{"formula": "C22H15Cl2O6P", "sg": "No. 1", "xc": "r2SCAN+rVV10", "principal EFG component V_zz at the P site [×10²¹ V/m²]": 10.5, "EFG asymmetry parameter η at the P site": 0.25}
{"formula": "AlB2CrFe", "sg": "No. 38", "xc": "DFT (r2SCAN)", "saturation magnetization [T]": 0.25, "degree of spin polarisation at the Fermi energy [%]": 36}